* cubic SrCl<sub>2</sub>: r²SCAN+rVV10 highest phonon at Γ with LO-TO splitting 231 cm⁻¹, LO phonon at Γ 231 cm⁻¹ [expt.: zone-centre LO phonon 243 cm⁻¹ (fluorite)]
* magnetite (Fe<sub>3</sub>O<sub>4</sub>): r²SCAN+D4 (remark: the same as without the splitting, since it is a metal in r²SCAN+D4) highest phonon at Γ with LO-TO splitting 650 cm⁻¹
* α-Mg: r²SCANh (remark: the same as without the splitting, since it has no polar mode) highest phonon at Γ with LO-TO splitting 274 cm⁻¹
* ceria (CeO<sub>2</sub>): r²SCAN+rVV10 highest phonon at Γ with LO-TO splitting 550 cm⁻¹, LO phonon at Γ 550 cm⁻¹ [expt.: zone-centre LO phonon 585 cm⁻¹ (F1u mode)]
* cubic Nd2 O7 Zr2 (space group Fd-3m, #227): revPBE highest phonon at Γ with LO-TO splitting 714 cm⁻¹
* hexagonal C2 Ge1 Ti3 (space group P6<sub>3</sub>/mmc, #194): vdW-DF2 (remark: the same as without the splitting, since it is a metal in vdW-DF2) highest phonon at Γ with LO-TO splitting 612 cm⁻¹
* YAG (Y<sub>3</sub>Al<sub>5</sub>O<sub>12</sub>) (space group Ia-3d, #230): B3LYP highest phonon at Γ with LO-TO splitting 857 cm⁻¹